DFT results

According to HSE06 hybrid DFT, rhombohedral Ag3NSeO3 in R3c has a computed minimum direct energy gap of 2.23 eV, a density ρ of 6.14 g/cm^3 and an energy relative to the most stable decomposition products of 334 meV per atom.
At the r2SCAN meta-GGA level, a sodium interstitial in tetragonal ZnIn2GeN4 in I-42m shows a change in the cell's net magnetic moment due to a single sodium interstitial of 0.00 Bohr magnetons.
According to r2SCAN meta-GGA, rhombohedral Ba3Mo2O9 in R-3c has a self-trapped electron level depth of 1.52 eV and an electron self-trapping energy of 0.58 eV.
At the r2SCAN meta-GGA level, tetragonal AgHg2GaS4 in I-42m shows a cell volume per atom of 24 A^3/atom.
According to r2SCAN meta-GGA, monoclinic Hf3SnO8 in P2 has a r2SCAN high-frequency relative permittivity of 4.31.
According to DFT-LDA, CoNiSi4 in P4/mmm has a density ρ of 5.15 g/cm^3, an energy relative to the most stable decomposition products of -23 meV per atom and an electronic DOS g(EF) of 0.18 per eV per atom.
According to r2SCAN meta-GGA, a monoclinic Ge3As2P(20-1) slab in C2/m (remark: on (20−1), nearest to P) has a r2SCAN E_act for surface dissociation of CH4 (gas-phase initial state) of 3.149 eV and a DFT-r2SCAN transition-state energy for bond cleavage in CH4 of 3.15 eV.
According to r2SCAN meta-GGA, hexagonal Zr2Si in P-62m has an E_form of the lowest-energy stoichiometric antisite pair of 3.43 eV.
At the r2SCAN meta-GGA level, SmSF in P4/nmm shows a density ρ of 6.47 g/cm^3 and an energy relative to the most stable decomposition products of -47 meV per atom. Experiment gives it a density of 6.49 g/cm³ (tetragonal PbFCl type, X-ray density).
At the the study of adsorption in the RPA (on RPBE's orbitals and structures) level, a cubic Tb4Ir7Ge6(110) slab in Im-3m shows a RPA energy of atop CO relative to its most stable non-atop site of 0.19 eV.
According to r2SCAN meta-GGA, orthorhombic TiMoGe in Pnma has a cell volume per atom of 16 A^3/atom.
At the r2SCAN meta-GGA level, Mg as a dilute alloying solute in monoclinic Ti8CN2 in C2/m shows an enthalpy of dissolution per Mg atom of 1.72 eV, an enthalpy of solution of Mg at saturation of 1.72 eV and a ΔV per Mg atom of 1.6 Å^3.
At the r²SCAN+rVV10 level, tetragonal Tl2HgSnTe4 in I-42m shows a density ρ of 7.90 g/cm^3, an energy relative to the most stable decomposition products of -17 meV per atom and a cohesive energy per atom of 2.66 eV/atom.
At the r2SCAN meta-GGA level, a rhombohedral Ca2RuZn3(21-31) slab in R-3m shows a workfunction of 3.0 eV.
According to r²SCAN+U, orthorhombic MnFeGaO4 in Imma has a largest atomic magnetic moment of 4.14 Bohr magnetons and an energy by which FM order is favored over the best competing order of -49 meV per magnetic atom.
According to r²SCAN+U, monoclinic CaMnF5 in C2/c has a compression modulus of 74 GPa.